Calculated properties

[r2SCANh] CsHO₄SiSr (P2₁): formation enthalpy = -2.56 eV atom⁻¹
[r2SCAN+rVV10] ordered SiSe₀.₇₅S₀.₂₅ (Pmn2₁): formation enthalpy = 0.10 eV atom⁻¹
[r2SCAN] GaMo4Te4Se4 (F-43m): formation enthalpy = -0.55 eV atom⁻¹
[r2SCAN] Li4ThPt2 (P42/mnm): formation enthalpy = -0.64 eV atom⁻¹
[r2SCAN] TiVO3 (R3c): formation enthalpy = -2.98 eV atom⁻¹
[r2SCAN] BaAu3Bi3 (P63/m): formation enthalpy = -0.39 eV atom⁻¹
[r2SCAN+rVV10] N₂SSc₃ (P-3m1): formation enthalpy = -2.20 eV atom⁻¹
[r2SCAN] BHf₃N₂ (Immm): formation enthalpy = -1.59 eV atom⁻¹
[r2SCAN+rVV10] Bi₂CdPb₂ (I4/mmm): formation enthalpy = 0.22 eV atom⁻¹
[r2SCAN+U] K2CrOF5 (Cmcm): formation enthalpy = -2.74 eV atom⁻¹
[HSE06] CdCu₂S₂SnTe₂ (Fmm2): formation enthalpy = -0.40 eV atom⁻¹
[r2SCAN] Au₃Zr₅ (P4/mmm): formation enthalpy = -0.46 eV atom⁻¹